Computed values

| compound | symmetry | theory | mean distance from the Tl site to its 4 nearest neighbours [Å] |
|---|---|---|---|
| Tl4AsP3S8Se8 | C2 | r²SCAN | 2.650 |